| Formula | Symmetry | System | Method | Remark | Result | measured |
|---|---|---|---|---|---|---|
| Ti3Se4 | P63/m | Br substituting for Se (4-fold site), 1 in 16 | LDA | - | density of states within about 0.4 eV of the Fermi level 0.640 states/eV per atom | - |
| Sc3Hf5P8 | R-3m | - | HSE06 | - | bulk modulus 134 GPa | - |
| Ge5Si5C2 | P1 | neutral Ge vacancy (site 2 of 5), 48-atom cell | HISS | - | density of states within about 0.4 eV of the Fermi level 0.116 states/eV per atom | - |
| CaPtGe | P21/c | (001) face, 3.5 Å slab | r2SCAN+SOC | - | work function 3.6 eV | - |
| La3Y3P2S4 | Cm | - | PET-MAD-S 1.6 (machine-learned potential) | - | transverse speed of sound in a polycrystal 3.000 km/s; elastic Debye temperature 343.8 K | - |
| K3BAs2 | C2/c | (110) surface, 6.3 Å film | LDA | - | ionization energy 3.1 eV | - |
| Ti5Ge | Cmmm | (010) face, 19.1 Å slab | r2SCAN | - | theoretical band gap 0.0 eV | - |
| Mg2Rh3Si | Cmmm | neutral Si-on-Mg antisite (next to 2 Mg, 8 Rh and 4 Si), 36-atom cell, from the pure elements | HSE06 | doubtful: it includes the strain energy of another functional's geometry | formation energy -0.9 eV | - |
| B6As5Sb | Pm | Ga substituting for B (site 6 of 6), 1 in 24 | PBEsol | - | theoretical widest gap near the Fermi level 0.773 eV; theoretical gap between filled and empty levels 0.773 eV | - |
| Hf2WSi3C6 | P3m1 | - | HSE06 | - | density of states within about 0.4 eV of the Fermi level 0.139 states/eV per atom | - |
| Y8Si5As | I-4 | - | GAM | - | density of states within about 0.4 eV of the Fermi level 0.590 states/eV per atom | - |
| PdAu2 | R-3m | (10-11) face, 3.7 Å slab | HSE06 | doubtful: it includes the strain energy of another functional's geometry | surface energy 1.3 J/m2 | - |
| α-Al2O3 | - | substitutional Mn on the Al site (MnAl), 1/16 substitution | DD-RSH-CAM | doubtful | theoretical widest gap near the Fermi level 6.259 eV | undoped Al2O3 (α, R-3c): band gap 8.8 eV (300 K) |
| Ta2W4Mo | R-3m | neutral interstitial H atom (H_i), 28-atom simulation cell, with respect to the elemental phases | PBEsol | - | formation energy 0.2 eV | - |
| LaYPS | R3m | (11-20) surface, 4.0 Å film | HSEsol+SOC | doubtful: it includes the strain energy of another functional's geometry | surface energy 1.2 J/m2 | - |
| Ga8Te5S3 | P3m1 | Sb substituting for S (site 2 of 3), 1 in 9 | rVV10 | doubtful | net spin moment of the cell 0.103 μB; largest spin moment on one atom 0.022 μB | - |
| ZrMo2O8 | C2/m | substitutional Sc on the Zr site (ScZr), 1/4 substitution | r2SCAN+rVV10 | doubtful: the cells may differ in a second way, such as a distortion that only some of them made, so their differences needn't come from the stated change | lattice constant a 10.25 Å; lattice constant b 5.865 Å; lattice constant c 5.597 Å; change in volume per atom 7.053 % | - |
| ZrTaC | C2/m | (110) face, 9.1 Å slab | PBEsol | - | work function 3.0 eV | - |
| La2AgCu | - | (110) film, about 8 Å thick, with Au for the outermost Ag | HSE06 | - | theoretical band gap 0.0 eV | - |
| Y6Co2Zn | Immm | - | r2SCAN-L | - | density of states within about 0.4 eV of the Fermi level 1.039 states/eV per atom | - |
| Ti2Co | I4/mcm | (100) face, 11.6 Å slab | PBEsol | - | density of states within about 0.2 eV of the Fermi level 1.418 states/eV per atom | - |
| BaMgF4 | Cmcm | (010) face, 14.4 Å slab | r2SCAN+SOC | - | electron affinity 1.0 eV | - |
| PdHg | P213 | (001) surface, 13.0 Å film | r2SCAN | - | mean distance to the nearest neighbour 2.720 Å; distance between the film's outermost nuclei 11.27 Å; shortest distance between two atoms 2.698 Å | - |
| RuIr3 | P63/mmc | (10-10) face, 9.4 Å slab | SG4 | doubtful: it includes the strain energy of another functional's geometry | surface energy 3.1 J/m2 | - |
| Ti5Ta5Si6 | Amm2 | neutral Ti-on-Ta antisite (TiTa) (next to 5 Si, 4 Ta and 6 Ti), periodic cell with 32 atoms | vdW-DF3-opt1 | - | density of states within about 0.4 eV of the Fermi level 0.745 states/eV per atom | - |
| Ba4O3 | P-43m | substitutional Sr on the Ba site (SrBa), 1/16 substitution | HSE06 | - | theoretical widest gap near the Fermi level 1.669 eV; theoretical gap between filled and empty levels 0.420 eV | - |
| CsPdCl3 | Ibam | (010) face, 13.6 Å slab | HSE06 | - | surface energy 0.1 J/m2 | - |
| CdZn2HgSTe3 | Amm2 | - | Stillinger-Weber (force field) | - | transverse speed of sound in a polycrystal 1.867 km/s; elastic Debye temperature 203.9 K | - |
| Sc2GeS | R-3m | N substituting for S, 1 in 7 | r2SCAN | - | lattice constant a 3.713 Å; lattice constant c 18.90 Å; mean distance from the doped site to its 6 nearest neighbours 2.410 Å; change in volume per atom -3.536 % | - |
| AgIn5Sb | I4mm | (100) face, 4.9 Å slab | LDA | doubtful: the cell's symmetry or starting geometry may have kept it from a lower structure | work function 4.1 eV | - |
| BaMgAuGa2 | Imm2 | (100) face, 8.9 Å slab | HISS+SOC | - | work function 3.5 eV | - |
| AgInTeSe | I212121 | - | PBEsol | - | shear modulus (Hill average) 14.09 GPa; Young's modulus (Hill average) 38.51 GPa; energy of mixing from AgInTe2 and AgInSe2 in the I-42d structure 11.77 meV/atom; Poisson's ratio (Hill average) 0.367; longitudinal speed of sound in a polycrystal 3.362 km/s; transverse speed of sound in a polycrystal 1.542 km/s | - |